WTi$_2$P$_2$ [P4/mbm, #127], on the lattice of Ti2WB2 by DFT (PBEsol) => elastic stiffness coefficient c$_{33}$ 548.9 GPa, elastic stiffness coefficient c$_{44}$ 260.4 GPa, Poisson's ratio (Voigt–Reuss–Hill average) 0.293, longitudinal sound speed in the polycrystalline material 8.501 km s⁻¹, polycrystalline shear wave velocity 4.602 km s⁻¹, elastic-constant Debye temperature T$_D$ 681.9 K